compound  method  remark  Ir-C separation at the saddle point for the dissociating bond [Å]  imaginary frequency of the transition state (magnitude, rigid slab) [cm^-1]  q_ads(TS), net Bader charge [e]  change in forward activation energy on including zero-point energy [eV]
Ir(CH₂CHCH₂)(CO)₃* → Ir(CO)₃* + CH₂CHCH₂* on Ir(100)  rev-vdW-DF2  it probably has a faster way to split  2.37  231  -0.27  -0.03